Computed values

r2SCAN+D3(BJ) predicts that α-cristobalite SiO2 [P41212] has a relative energy E_rel (reference: P6322 structure) of -13.14 meV per atom.